First-principles data

Compound & Symmetry & Case & Functional & Remark & Result \\
\hline
ordered Ge₀.₇₅Si₀.₂₅C & P6̄m2 & uniaxial [112̄0] strain of -1% & GW (G₀W₀@r2SCAN) & - & computed smallest direct gap 2.197 eV \\
CCl₂F₃I & Cmce & uniaxial [001] strain of -2.4% & r2SCAN+D3(BJ)-ATM & - & computed smallest direct gap 2.574 eV \\
CSe2 & P42/mnm & - & LDA & - & computed smallest direct gap 2.285 eV \\
In5GaP5As & Pmm2 & - & HSE06 & - & computed smallest direct gap 1.247 eV \\
Pb₂Cd₄Se₃Te₃ & Cm & at p = 4.5 GPa & B3PW91 & - & computed smallest direct gap 1.901 eV \\
Na2Se5 & C2/m & +2.25% shear strain between [001] and [010] & HSE06 & - & computed smallest direct gap 1.616 eV; median optical transition energy E_med 3.555 eV; strain energy 0.138 meV/atom; shear stress τ 0.087 GPa \\
Al₂InGa₅As₇Sb & Pm & uniaxial [001] strain of +1% & HSE06 & doubtful: the result may owe much to the strain of another method's geometry & computed smallest direct gap 0.300 eV \\
Ba₂TiSnS₆ & P4mm & - & HSE12s & - & computed smallest direct gap 0.650 eV \\
Na₂UF₈ & I4/mmm & - & DD-r2SCANH & - & computed smallest direct gap 8.287 eV \\
CO₂-I & - & uniaxially strained by +3% along [110], zero transverse strain & DSH & - & computed smallest direct gap 12.35 eV \\
C₃H₁₂AlN & R3m & at the lattice parameters of C₃H₁₂GaN & r2SCAN+D3(BJ) & - & computed smallest direct gap 6.011 eV \\
CsSiS₃ & P1̄ & - & HSE06 & - & computed smallest direct gap 3.499 eV \\
Y₂LaScS₆ & C2/m & - & PBEsol & - & computed smallest direct gap 1.091 eV \\
Sr₄ZnCdPb₄O₂S₁₂ & P4̄ & - & HSE12s & - & computed smallest direct gap 2.090 eV; G_VRH 18.49 GPa; Young's modulus E in the Hill approximation 48.02 GPa; elastic stiffness constant C11 65.64 GPa; elastic stiffness constant C12 32.05 GPa; elastic stiffness constant C13 21.47 GPa \\
Nb₂MoO₈ & Cmm2 & - & N12-SX & - & computed smallest direct gap 3.238 eV \\
S & C2/m & - & QSGW & - & computed smallest direct gap 2.433 eV \\